Calculated properties

r2SCAN on HSE06 geometries predicts that interstitial Ru in 4H-SiC (P63mc) (4H polytype, charge -1, spin 1/2, about C1 symmetry, nucleus: Si with 4 C at 1.86 to 2.01 Å and 1 Ru at 2.28 Å, 2.28 Å from the atom with the most spin) (remark: the isotropic part lacks core polarization) has a ²⁹Si isotropic hyperfine coupling constant of 14.2 MHz and an axial spin-dipolar term b of the ²⁹Si A-tensor (A∥ = a_iso + 2b) of -0.69 MHz.
r2SCAN on HSE06 geometries predicts that interstitial vanadium (V, which isn't a vacancy) in zinc-blende SiGe (F-43m) (an ordered alloy, charge 0, spin 1/2, about C3v symmetry, nucleus: Si with 4 Ge at 2.38 to 2.42 Å and 1 V at 2.53 Å, 2.53 Å from the atom with the most spin) (remark: the ground state is unsure; the isotropic part lacks core polarization) has a ²⁹Si isotropic hyperfine coupling constant of 41.1 MHz and an axial spin-dipolar term b of the ²⁹Si A-tensor (A∥ = a_iso + 2b) of -0.90 MHz.
PBEsol on HSE06 geometries gives a gold–germanium defect pair (Au_Si–Ge_Si) in diamond cubic Si (charge 0, spin 3/2, about C3v symmetry, nucleus: Si with 4 Si at 2.35 to 2.36 Å, 6.02 Å from the atom with the most spin, mean of 3 alike) (remark: the ground state is unsure; the isotropic part lacks core polarization) a ²⁹Si isotropic hyperfine coupling constant of -6.93 MHz and an axial spin-dipolar term b of the ²⁹Si A-tensor (A∥ = a_iso + 2b) of -1.40 MHz.
PBEsol on HSE06 geometries predicts that iridium at an interstitial site in β-Si3N4 (charge +2, spin 1/2, about Ci symmetry, nucleus: Si with 4 N at 1.71 to 1.76 Å, 3.51 Å from the atom with the most spin, mean of 2 alike) (remark: the isotropic part lacks core polarization) has a ²⁹Si isotropic hyperfine coupling constant of 3.66 MHz and an axial spin-dipolar term b of the ²⁹Si A-tensor (A∥ = a_iso + 2b) of -0.48 MHz.
HSE06 predicts that As on Si's site next to Ga on Si's site in alpha-quartz SiO2 (P3221) (charge -1, spin 1/2, about C1 symmetry, nucleus: Si with 4 O at 1.60 to 1.63 Å, 2.96 Å from the atom with the most spin) (remark: this charge is never the stable one; the isotropic part lacks core polarization) has a ²⁹Si isotropic hyperfine coupling constant of 12.8 MHz and an axial spin-dipolar term b of the ²⁹Si A-tensor (A∥ = a_iso + 2b) of -0.56 MHz.
DD-PBE0 on HSE06 geometries gives copper replacing hafnium in zircon-type HfSiO4 (charge -2, spin 1/2, about C2v symmetry, nucleus: Si with 4 O at 1.61 to 1.64 Å, 3.58 Å from the atom with the most spin, mean of 2 alike) (remark: the isotropic part lacks core polarization) a ²⁹Si isotropic hyperfine coupling constant of -6.24 MHz and an axial spin-dipolar term b of the ²⁹Si A-tensor (A∥ = a_iso + 2b) of -0.92 MHz.